When gaseous C2F6 (name: hexafluoroethane) is calculated with ωB97M-V//ωB97X-D3(BJ) (remark: not checked against measurements; the ion is at best metastable), the AEA to a markedly elongated anion structure is -0.95 eV and the anion VDE (highly stretched anion) is 2.74 eV.

We ran PBE0-D3(BJ)//ωB97X-D3(BJ) on gaseous SeCl3 (name: selenium trichloride) (remark: this method's mean absolute error is over its lab check's limit) and found that its adiabatic electron affinity E_ea is 3.81 eV.

When gaseous CH3CH is calculated with ωB97M-V//ωB97X-D3(BJ) (remark: not checked against measurements; a ground state's spin is unsure), the adiabatic electron affinity E_ea is 0.36 eV.

When gaseous BCl2(NHMe) (name: dichloro(methylamino)borane) is calculated with r2SCAN-D4//ωB97X-D3(BJ) (remark: not checked against measurements; the ion is at best metastable; a dipole-bound anion wouldn't show in this basis), the adiabatic electron affinity E_ea is -0.48 eV.